Simulation summary

Compound	System	Functional	Remark	Result
SiC (polytype 4H, P63mc) with 7.6×10²⁰ cm⁻³ of Te impurities at 1.56% occupancy of the C sublattice	q = 0 dopants repeated periodically, hexagonal site bonded to 4 Si, r2SCAN lattice constants of the undoped host, Cₛ site symmetry, spin-orbit omitted	HSE06 on r²SCAN geometries	not checked against measurements; another form is close in energy, and other methods may prefer it	shift of the conduction band minimum on doping, referenced to the host atomic cores -0.048 eV; conduction-band-edge spectral weight after doping 74 %; Te share of the CB edge 2.5 %
diamond:Ga (Fd-3m host, 1.56% Ga occupancy of the C sites, 2.8×10²¹ dopants per cm³)	regularly spaced neutral dopants, constrained to the pristine r2SCAN cell, no SO coupling	HSE06 on r²SCAN geometries	not checked against measurements; its carriers are neither clearly free nor bound	shift of the conduction band minimum on doping, referenced to the host atomic cores 0.079 eV; conduction-band-edge spectral weight after doping 93 %; Ga share of the CB edge 2.9 %
BP (space group F-43m) doped with Mg to 2.7×10²¹ cm⁻³ (6.25% substitution of B)	regularly spaced neutral dopants, constrained to the pristine r2SCAN cell, no SO coupling	HSE06 on r²SCAN geometries	not checked against measurements; its carriers are neither clearly free nor bound	shift of the conduction band minimum on doping, referenced to the host atomic cores 0.176 eV; conduction-band-edge spectral weight after doping 88 %; Mg share of the CB edge 1.7 %
cubic SiC (3C, F-43m) with 6.25% of the carbon atoms replaced by zinc (3.0×10²¹ cm⁻³)	regularly spaced neutral dopants, constrained to the pristine r2SCAN cell, no SO coupling	r2SCAN meta-GGA	not checked against measurements	shift of the conduction band minimum on doping, referenced to the host atomic cores 0.172 eV; conduction-band-edge spectral weight after doping 91 %; Zn share of the CB edge 6.6 %; conduction-band-edge spin splitting ΔEc (minority − majority) 0.074 eV